Computed values

HISS run on Ga-site vacancy close to the HfO₂/GaN(0001) interface, 6.1 Å into the GaN from interface 1 (Ga-face (0001) GaN against HfO₂), site bonded to 4 N (remark: one site in one model; the defect moves or rebonds away from this site; a broken-symmetry spin state; the same calculation in HSE06 missed its lab check) finished: effective correlation energy U_eff at charge state +2 = -0.98 eV, effective correlation energy U_eff at charge state +1 = 0.40 eV
r2SCAN meta-GGA run on near-interfacial As vacancy in the Al₂O₃/GaAs(001) heterostructure (Ga-terminated substrate), GaAs side of interface 1 (upper cation-terminated (001) face, against Al₂O₃), 7.6 Å deep, coordinated by 4 Ga (remark: one site in one model; the defect moves or rebonds away from this site; not converged with the cell's size; the same calculation in HSE06 missed its lab check) finished: effective correlation energy U_eff at charge state -1 = 0.45 eV, effective correlation energy U_eff at charge state -2 = -0.33 eV
r2SCAN meta-GGA run on O vacancy near the interface of a ZrO₂ and SiO₂ bilayer on Si(001), ZrO₂ outermost, depth 0.1 Å into a-ZrO₂ from the second SiO₂–ZrO₂ interface (interface 3), mixed 1 Si + 2 Zr coordination (remark: one site in one model; a lower structure may be missing; the same calculation in HSE06 missed its lab check) finished: effective correlation energy U_eff at charge state +1 = -1.69 eV